First-principles data

According to ωB97M-V/SMD//B3LYP-D4, the aqueous oxidation of the Si-H bond of Si-H at a corner of a ten-atom cage cut from silicon and capped with H, as on a (111) face (a cluster model of silicon) by H2O2 (3 further explicit waters, etchant at 1 mol/L, multistep oxidation) (remark: this method missed its lab check) has an electronic energy of the entrance-channel complex relative to the separated-reactant asymptote of -22.9 kJ/mol, a relative electronic energy of TS1 (Si–O formation and 2 H transfers, separated reactants taken as zero) of 53.7 kJ/mol, an electronic energy of INT (adduct) relative to infinitely separated reactants of 52.1 kJ/mol, an electronic energy of the second transition state relative to the separated reactants (H-O forms, Si-H breaks and O-O breaks) of 97.6 kJ/mol and an Eel(product complex) − Eel(separated reactants) of -438.3 kJ/mol. According to r2SCAN, P42/nmc-phase HfO2 whose cation sites are 6.25% Sr and whose O sites are 3.12% vacant, the vacancies compensating the dopant (clamped to the polar phase's (001) plane at 0% biaxial strain, in its own lowest orientation, one quasi-random Hf30Sr2O62 cell) (remark: not checked against measurements; the tetragonal cell is distorted, and is tetragonal only on average) has a shortest lattice parameter of the pseudocubic cell of 5.036 angstrom, an intermediate pseudo-cubic cell parameter of 5.109 angstrom and a longest edge of the pseudocubic cell of 5.274 angstrom. At the PBE0-D3(BJ)//ωB97X-D3(BJ) level, the gas-phase dissociative electron attachment e⁻ + SF2Br → SF2 + Br⁻ (remark: not checked against measurements) shows a reaction threshold energy from thermochemistry at 0 K of -2.44 eV. According to transition-state theory on rev-vdW-DF2//r²SCAN+rVV10, the reaction [C4H9O3P]H* + MoF6 → [C4H9O3P]MoF5* + HF at a full inhibitor layer of butylphosphonic acid (bound by BuPO3H2 + OH* → PC4H10O3* + H2O; 3.4 per nm²), less one molecule per cell, on a-SiO2 slab with 4.1 surface OH per nm² (1.45 nm² cell, gas at 10 Pa) (remark: not checked against measurements; a higher saddle may lie on the way; from a constrained structure, not a true saddle; one patch of a glass that a learned potential made; the products lie above the transition state; the separated products may be too high; the slab has a lower form; the top may be a constrained point on the way into the layer; with estimated vibrations) has a common logarithm of the net per-site reaction rate in s⁻¹ at 250 °C, competition from other reactions ignored of -1.8, a common logarithm of the net per-site reaction rate in s⁻¹ at 400 °C, competition from other reactions ignored of -1.6 and a common logarithm of the net per-site reaction rate in s⁻¹ at 550 °C, competition from other reactions ignored of -1.4. According to PBEsol ΔSCF on r²SCAN+rVV10 geometries, a C atom (bonded to 3 H and Si; C-Si 1.86 Å; one of 5 alike) of intact adsorbed SiMe3(NHSiMe3) on bare amorphous InGaZnO4 (coverage 0.86 per nm²) (remark: not checked against measurements; one small patch, and a learned potential made the glass; a bond of the surface opens) has a core-level C 1s binding-energy shift (relative to C bonded to 3 H and Si in gaseous SiMe3(NHSiMe3)) of 0.19 eV. At the r²SCAN+rVV10 level, an O atom (in CHO2; bonded to C) of reacted HCOOH (split into CHO2 (on Si) and H (on Si)) on Si(100)-p(2×2) (clean, buckled dimers) (coverage 0.85 per nm²) (remark: other products may be lower) shows a length of the O–C bond of 1.20 angstrom and a perpendicular height above the outermost heavy atom of the adsorbate-free substrate of 2.1 angstrom. At the r2SCAN level, a Zn atom (bonded to 3 O and 1 H; to 4 O without the defect; 1.75 Å from the defect) at an O vacancy holding one H (charge +1; as H on metal; the missing O was bonded to 4 Zn; nearest metals Zn at 1.8 Å, Zn at 2.0 Å, Zn at 2.5 Å, Zn at 3.0 Å and Ga at 3.0 Å) in amorphous oxide of Ga and Zn in the atomic ratio 1:2 (remark: such values missed their lab check; a learned potential made the glass) shows a ⁶⁷Zn quadrupole coupling constant (C_Q) of 5.8 MHz and an asymmetry parameter η of the electric field gradient tensor of 0.41. According to scalar-relativistic LDA, a two-atom system of uncharged Ag and Hg in free space (lowest electronic state found, head-on collision, by centre-of-mass energy) (remark: not checked against measurements) has an internuclear separation at closest approach for E = 1 eV of 2.127 angstrom, an internuclear separation at closest approach for E = 3 eV of 1.990 angstrom, an internuclear separation at closest approach for E = 10 eV of 1.775 angstrom, an internuclear separation at closest approach for E = 30 eV of 1.543 angstrom, an internuclear separation at closest approach for E = 100 eV of 1.263 angstrom and an internuclear separation at closest approach for E = 300 eV of 1.005 angstrom.